Simulation summary

When cubic LiAuGa2 (Fm-3m, cubic) is calculated with GGA-PBEsol, the mass density is 9.066 g/cm³, the nearest-neighbor distance averaged over all atoms is 2.733 Å, the unit-cell parameter a is 6.313 Å and the average Au-site bond length (8 nearest neighbors) is 2.733 Å.
When cubic MnFePd6 (Fm-3m, cubic) (+3% biaxial strain in the (001) plane) is calculated with GGA-PBEsol, the V/N is 14.5 Å³/atom.
We ran HSE06 hybrid DFT on trigonal Ge2Sc2Te5 (P-3m1, trigonal) (+2% biaxial strain in the (0001) plane) and found that its calculated band gap is 1.03 eV.
We ran GGA-PBEsol on tetragonal SrAl2TiO6 (P4/mmm, tetragonal) (on the lattice of SrAl2ZrO6) and found that its electron effective mass is 0.90 m_e.
We ran DFT-LDA on SnGe (F-43m) (remark: doubtful: it includes the strain energy of another functional's geometry) and found that its energy difference ΔE with respect to the P3m1 phase is -52.87 meV/atom.
We ran GGA-PBE on monoclinic In8P6AsSb (Cm, monoclinic) and found that its shortest In–neighbor distance in the first coordination shell is 2.551 Å and its maximum distance from In to its first-shell neighbors is 2.814 Å.
We ran DFT-LDA on monoclinic ordered Sn0.25Ge0.75Se (Pm, monoclinic) (remark: doubtful: the gap is so narrow that the bands may be inverted) and found that its electron effective mass is 0.17 m_e.
We ran r2SCAN meta-GGA on monoclinic Al2Hf2O7 (C2/m, monoclinic) (remark: doubtful) and found that its unit-cell parameter a is 7.487 Å.